Computed values

Calculations on Na2YIO6 (P21/c, monoclinic) with DFT-r2SCAN yield a mass density of 4.75 g cm⁻³, a decomposition energy (negative if stable) of -39 meV/atom and a cohesion energy of 4.31 eV atom⁻¹.
Calculations on an AuAl(111) slab (Pnma, orthorhombic) with DFT (LDA) yield a γ_surf of 1.28 J m-2.
Calculations on KHTe2O6F2 (P1) with r2SCAN+rVV10 yield an incompressibility of 48 GPa.
Calculations on PbAl2Si2O8 (P-3, trigonal) with DFT-r2SCAN yield a heat of formation of -2.89 eV atom⁻¹.